| Compound | Symmetry | Theory | Result | measured |
|---|---|---|---|---|
| Cs2AgNbSe4 | Fddd | r²SCAN | net moment 0.00 μB/atom | - |
| Li2Mg3Te4 | P-42m | HSEsol | calculated band gap 3.15 eV | - |
| LiCAF (LiCAF) | - | PBE0 | calculated least direct gap 10.94 eV; density 2.96 g/cm³ | optical gap = 10.7 eV (optical absorption edge), density = 2.99 g/cm³ (trigonal, 300 K) |
| monoclinic K4Sc5S10 | C2/m, #12 | r²SCAN | calculated band gap 0.00 eV | - |